LiC5H3O4N2·H2O in P1 by r²SCAN+rVV10 -> bulk modulus B 29 GPa
GaIr2SrGe in P4/nmm by r2SCAN -> real part of the dielectric function at 633 nm -0.63, optical dielectric constant (imaginary part, 633 nm) 21
Ru2Sc3Li in P4/mmm by r2SCAN -> electronic DOS at the Fermi energy 0.48 per eV per atom
Rb3AsCl6 in P2_1/c by r²SCAN+rVV10 -> electron band mass 2.00 mₑ
Pt4MgGe2 in P4_2/mnm by r2SCAN -> Pt 5d partial density of states at the Fermi level per eV per Pt atom 0.40, Ge 4s partial density of states at the Fermi level per eV per Ge atom 0.10, Ge 4p partial density of states at the Fermi level per eV per Ge atom 0.49
erbium monosilicide (ErSi) in Cmcm by r2SCAN -> (ρλ)_max (worst transport axis) 52.0 ×10⁻¹⁶ Ω m²
C16H13FN2O2 in P-1 by r²SCAN+rVV10 -> n(C 2p) per atom summed over filled states 2.6, C 2p-band center vs. VBM (occupied states) -5.24 eV, n(H 1s) per atom summed over filled states 0.6, H 1s-band center vs. VBM (occupied states) -5.84 eV, n(O 2p) per atom summed over filled states 4.2, O 2p-band center vs. VBM (occupied states) -4.66 eV
CuPtMg4 in I422 by r2SCAN -> (ρλ)_max (worst transport axis) 17.0 ×10⁻¹⁶ Ω m²
C6H5F3N2OS in Pnma by r²SCAN+rVV10 -> O-site Vzz -15.6 ×10²¹ V/m², η of the EFG at O 0.30, O quadrupolar coupling magnitude 9.65 MHz, frequency of the uppermost O NQR line 2.85 MHz, S-site Vzz 20.7 ×10²¹ V/m², η of the EFG at S 0.93
Rh3H8 in Pm-3m by r2SCAN -> dNN(Rh–H) 1.81 Å
Ir2InTe3 in P-3m1 by r²SCAN+rVV10 -> real part of the dielectric function at 633 nm 2.3, optical dielectric constant (imaginary part, 633 nm) 18
TlAuNa4 in Fmmm by r2SCAN -> modulus of rigidity 7.6 GPa, E-modulus 20.4 GPa, negative ratio of transverse to axial strain 0.34, ρ_calc 5.19 g/cm³, bulk modulus (K) 20.4 GPa, elastic anisotropy index Aᵁ 4.9